| Formula | Symmetry | Theory | Remark | Energy relative to the composition-weighted average of Cd3ZnS3Se and Cd3MgS3Se in their Pmm2 forms [meV atom⁻¹] |
|---|---|---|---|---|
| Cd6MgZnS6Se2 | Fmm2 | vdW-DF3-opt1 | doubtful: it includes the strain energy of another functional's geometry | -0.160 |